Formula  Space group  System  Functional  Remark  Result
SiO2 on the polar faces of 4H-SiC  -  Si atom (bonded to 4 C at 1.73 to 1.95 Å; 2.8 Å from the defect's centre; 3.7 Å into the 4H-SiC from the interface at the Si face (0001) of 4H-SiC) at a Si vacancy (charge +2; 5.8 Å into the 4H-SiC from the interface at the Si face (0001) of 4H-SiC) in a stack  PBEsol ΔSCF on HSE06 geometries  atoms' shifts narrowly missed their lab check; one small model of the interface; atoms move off their sites; the frozen core made Si's shifts 12% too large in test molecules  Si 2p core-level shift relative to the same atom in the defect-free structure 1.07 eV; initial-state contribution to the Si 2p core-level shift relative to the same atom without the defect 1.24 eV; final-state term of ΔE_B(Si 2p) relative to the same atom in the defect-free model -0.17 eV
4H-carborundum  -  P–Si complex (P_{C}–Si_{C}), 4H polytype, charge +1, on the C site with 4 Si at 1.88 to 1.90 Å and the C site with 4 Si at 1.89 Å, atom: Si with 4 Si at 2.14 to 2.15 Å, part of the defect  r²SCAN ΔSCF  such values missed their lab check; the frozen core may make Si's shifts 10 to 20% too large  Si 2p core-level binding energy shift relative to the average over Si sites in the perfect crystal -2.65 eV; Si 2p BE shift due to initial-state effects, relative to the pristine bulk value averaged over Si sites -2.34 eV; final-state contribution to the Si 2p core-level shift relative to the average over Si sites in the perfect crystal -0.31 eV
SiO2/Si0.75Ge0.25(001) stack with the Si0.75Ge0.25 coherently strained to silicon  -  Si atom (bonded to 3 O at 1.63 to 1.65 Å and 1 Si at 2.52 Å; 1.3 Å from the defect's centre; 4.7 Å into the amorphous SiO2 from the interface) at an O vacancy (charge 0; 5.6 Å into the amorphous SiO2 from the interface) in a stack  PBEsol ΔSCF on HSE06 geometries  atoms' shifts narrowly missed their lab check; one small model of the interface; the alloy is an ordered stand-in; the frozen core made Si's shifts 12% too large in test molecules  Si 2p core-level shift relative to the same atom in the defect-free structure -0.59 eV; initial-state contribution to the Si 2p core-level shift relative to the same atom without the defect -0.04 eV; final-state term of ΔE_B(Si 2p) relative to the same atom in the defect-free model -0.55 eV
SiO2 film on the Si(001) substrate in model 3  -  Si atom (bonded to 1 S at 2.15 Å and 3 Si at 2.30 to 2.36 Å; bonded to the added S; 0.9 Å into the Si from the interface) at a Si dangling bond (backed by three Si, a centre of the Pb family) with added SH (charge 0; 0.3 Å into the amorphous SiO2 from the interface) in a stack  r²SCAN ΔSCF on HSE06 geometries  atoms' shifts narrowly missed their lab check; one small model of the interface; the frozen core made Si's shifts 12% too large in test molecules  Si 2p core-level shift relative to the same atom in the defect-free structure 0.32 eV
Si3N4 film on the Si(001) substrate  -  Si atom (bonded to 1 H at 1.61 Å and 3 Si at 2.32 to 2.34 Å; bonded to the added H; 9.1 Å into the Si from the other interface) at interstitial H (charge +1; 8.3 Å into the Si from the interface) in a stack  HSE06 ΔSCF  atoms' shifts narrowly missed their lab check; one small model of the interface; the frozen core made Si's shifts 12% too large in test molecules  Si 2p core-level shift relative to the same atom in the defect-free structure 1.08 eV
monoclinic HfO2(001) on amorphous SiO2  -  Si atom (bonded to 1 H at 1.46 Å and 3 O at 1.60 to 1.66 Å; bonded to the added H; 1.4 Å into the amorphous SiO2 from the interface) at interstitial H (charge -1; 1.5 Å into the amorphous SiO2 from the interface) in a stack  r²SCAN ΔSCF on HSE06 geometries  atoms' shifts narrowly missed their lab check; one small model of the interface; atoms move off their sites; the frozen core made Si's shifts 12% too large in test molecules  Si 2p core-level shift with respect to the mean binding energy in the interior of a-SiO2 without the defect -2.07 eV
SiO2/Si3N4 stack  -  Si atom (bonded to 1 O at 1.62 Å and 3 N at 1.68 to 1.77 Å; bonded to the added O; 2.2 Å into the amorphous Si3N4 from the interface) at interstitial O (charge 0; 2.4 Å into the amorphous Si3N4 from the interface) in a stack  r²SCAN ΔSCF on HSE06 geometries  atoms' shifts narrowly missed their lab check; one small model of the interface; atoms move off their sites; the frozen core made Si's shifts 12% too large in test molecules  Si 2p core-level shift relative to the same atom in the defect-free structure -0.41 eV
hexagonal lanthanum(III) oxide  P-3m1  Si–Si complex (Si_{La}–Si_{La}), charge 0, atom: Si with 3 O at 1.72 to 1.81 Å and 1 La at 3.23 Å, part of the defect  PBEsol ΔSCF on r²SCAN geometries  such values missed their lab check; the frozen core may make Si's shifts 10 to 20% too large  ΔE_B(Si 2p) relative to Si_La (q = +1) -1.38 eV
HfO2/SiO2 on Si0.75Ge0.25(001) strained to Si  -  Si atom (bonded to 3 Si at 2.34 to 2.42 Å; 2.3 Å from the defect's centre; 3.1 Å into the Si0.75Ge0.25 from the Si0.75Ge0.25/SiO2 interface at the channel's upper face) at a Si vacancy (charge -1; spin moment 1 μB; 1.7 Å into the Si0.75Ge0.25 from the Si0.75Ge0.25/SiO2 interface at the channel's upper face) in a stack  HSE06 ΔSCF  atoms' shifts narrowly missed their lab check; one small model of the interface; the alloy is an ordered stand-in; the mean of any spin-split line; atoms move off their sites; includes a move of the unpaired electrons, which photoemission may not show; the frozen core made Si's shifts 12% too large in test molecules  Si 2p binding energy minus its average over interior sites of the Si0.75Ge0.25 without the defect -0.76 eV
model 2 of the amorphous SiO2/amorphous InGaZnO4 heterostructure  -  Si atom (bonded to 4 O at 1.58 to 1.77 Å; 3.1 Å from the defect's centre; 5.5 Å into the amorphous SiO2 from the interface) at an O vacancy with added H (charge +3; 4.6 Å into the amorphous SiO2 from the interface) in a stack  PBEsol ΔSCF on HSE06 geometries  atoms' shifts narrowly missed their lab check; one small model of the interface; includes a wider rearrangement of the stack; atoms move off their sites; the passivant doesn't stay bonded at the defect; a final state kept from drawing electrons into an empty level; the frozen core made Si's shifts 12% too large in test molecules  Si 2p core-level shift with respect to the mean binding energy in the interior of a-SiO2 without the defect 2.57 eV; initial-state Si 2p CLS vs. the mean line of the defect-free a-SiO2 interior 2.74 eV; final-state shift ΔE_FS(Si 2p) vs. the mean line inside a-SiO2 without the defect -0.17 eV
Si4O5N2 film on the Si(001) substrate  -  Si atom (bonded to 1 H at 1.58 Å, 1 O at 1.66 Å, 1 F at 1.70 Å and 2 Si at 2.34 to 2.39 Å; bonded to the added F; 0.9 Å into the Si from the interface) at a regular Si-Si bond with added F (charge -1; 1.0 Å into the Si from the interface) in a stack  r²SCAN ΔSCF on HSE06 geometries  atoms' shifts narrowly missed their lab check; one small model of the interface; atoms move off their sites; a bond of the stack has broken; the frozen core made Si's shifts 12% too large in test molecules  Si 2p core-level shift relative to the same atom in the defect-free structure -0.63 eV
orthorhombic Hf0.5Zr0.5O2(100) on amorphous SiO2  -  Si atom (bonded to 4 O at 1.57 to 1.68 Å; 2.8 Å from the defect's centre; 1.0 Å into the amorphous SiO2 from the interface) at an O vacancy with added F (charge +1; 0.4 Å into the orthorhombic Hf0.5Zr0.5O2 from the interface) in a stack  r²SCAN ΔSCF on HSE06 geometries  atoms' shifts narrowly missed their lab check; one small model of the interface; the alloy is an ordered stand-in; the frozen core made Si's shifts 12% too large in test molecules  Si 2p core-level shift with respect to the mean binding energy in the interior of a-SiO2 without the defect 0.39 eV